Computed values

Y on Ir's site in amorphous Ir45Ta55, mean over sites by PBEsol on r2SCAN geometries (remark: not checked against measurements; a learned potential made the glass; only 2 sites gave a value) => substitution energy (against bulk Y and bulk Ir) 2.21 eV
substitutional lithium on an tungsten site in a-W39Si23N38, site average by PBEsol on r2SCAN geometries (remark: not checked against measurements; a learned potential made the glass) => substitution energy (against bulk Li and bulk W) -0.44 eV
Zr on Hf's site in amorphous Hf41Si11N48, mean over sites by r2SCAN (remark: not checked against measurements; a learned potential made the glass) => substitution energy (against bulk Zr and bulk Hf) -0.07 eV
Nb substituting for one Ti atom at a depth of 3.1 Å in Si/Ti-terminated TiSi(210), a > c > b by rev-vdW-DF2 (remark: this method missed its lab check on pure metals) => substitution energy (Nb taken from solid Nb, Ti returned to solid Ti) 0.18 eV, segregation energy (from the like site 5.1 Å deep, negative if this site is favored) -0.09 eV
Ga substituted for one Ta atom 0.9 Å beneath the N-terminated (10-11) surface of ε-TaN by r2SCAN+rVV10 on rescaled rev-vdW-DF2 geometries (remark: the same calculation in rev-vdW-DF2 missed its lab check on pure metals; metastable, as a structure with a displaced host atom lies lower) => substitution energy (Ga taken from gaseous GaH3 minus 3/2 H2, Ta returned to solid Ta) 0.93 eV, segregation energy (from the like site 3.3 Å deep, negative if this site is favored) -1.05 eV
substitutional titanium on an zirconium site in a-Zr41Si11N48, site average by r2SCAN (remark: not checked against measurements; a learned potential made the glass) => substitution energy (against bulk Ti and bulk Zr) 0.18 eV
Rh-doped stepped Mo(321) (one dopant atom on the Mo site 4.0 Å below the surface) by rev-vdW-DF2 (remark: this method missed its lab check on pure metals) => substitution energy (Rh taken from solid Rh, Mo returned to solid Mo) 0.47 eV
Ir in place of one Si atom 0.5 Å below the Si-terminated tetragonal MoSi2(112) surface by rev-vdW-DF2 (remark: this method missed its lab check on pure metals; metastable, as a structure with a displaced host atom lies lower) => substitution energy (Ir taken from solid Ir, Si returned to solid Si) 0.48 eV, segregation energy (from the like site 4.4 Å deep, negative if this site is favored) -2.15 eV
Ir_W in WSi2(112) (tetragonal, Si-terminated, site depth 1.2 Å) by r2SCAN+rVV10 on rescaled rev-vdW-DF2 geometries (remark: the same calculation in rev-vdW-DF2 missed its lab check on pure metals) => substitution energy (Ir taken from solid Ir, W returned to solid W) -0.60 eV, segregation energy (from the like site 5.1 Å deep, negative if this site is favored) -0.70 eV
substitutional potassium on an nickel site in a-Ni60Nb40, site average by r2SCAN (remark: not checked against measurements; a learned potential made the glass; only 2 sites gave a value) => substitution energy (against bulk K and bulk Ni) 5.73 eV
H in place of one Rh atom 3.7 Å below the Rh(100) surface, H sits at the side of the vacancy, whose formation is included by BEEF-vdW on rescaled rev-vdW-DF2 geometries (remark: the same calculation in rev-vdW-DF2 missed its lab check on pure metals) => substitution energy (H taken from gaseous ½ H2, Rh returned to solid Rh) 1.91 eV
Au on Ta's site in amorphous Ta40W35Si25, mean over sites by RPBE on r2SCAN geometries (remark: not checked against measurements; a learned potential made the glass; only 2 sites gave a value) => substitution energy (against bulk Au and bulk Ta) 1.18 eV